Q: What does DFT-r2SCAN give for La4Sc2O9 in P-3m1?
A: The m_e* is 1.90 m0.